First-principles data

* La₂In₃Ge [Pmm2]: AM05 average volume per atom 27 Å^3/atom
* Ti₆P [P3̄1m]: r2SCAN average volume per atom 18 Å^3/atom
* La2In3GaAl4 [Amm2]: LDA average volume per atom 22 Å^3/atom
* LiSr2AgSb2 [P-6m2]: MACE-MPA-0 (machine-learned potential) average volume per atom 28 Å^3/atom